We ran DFT (PBEsol) on K4HClBr2 (P2/m) (remark: doubtful) and found that its mean electron effective mass is 0.83 electron masses.
We ran DFT (r2SCAN) on TiTaNbIr (F-43m) and found that its lattice constant a is 6.368 Å.
When the neutral Li$_{\mathrm{i}}$ defect in AgCd$_{3}$PS$_{6}$ (Cc) (44-atom cell, from the pure elements) is calculated with hybrid DFT (HSE06) (remark: doubtful: it includes the strain energy of another functional's geometry), the formation energy is -0.19 eV.
When the (11$\bar{2}$0) surface of ordered Hg$_{0.5}$Zn$_{0.5}$O (R$\bar{3}$m) (9.6 Å film) is calculated with hybrid DFT (HSE06), the calculated smallest direct gap is 2.758 eV.